Calculated properties

monoclinic LaLuS2F2 (C2/m, monoclinic) | r2SCAN+D4 (remark: doubtful: it includes the strain energy of another functional's geometry) | ΔE_mix vs. P63/mmc LaSF and P63/mmc LuSF 25.01 meV atom⁻¹
orthorhombic La3LuS4F4 (Imm2, orthorhombic) | r2SCAN+D4 (remark: doubtful: it includes the strain energy of another functional's geometry) | ΔE_mix vs. P63/mmc LaSF and P63/mmc LuSF 23.38 meV atom⁻¹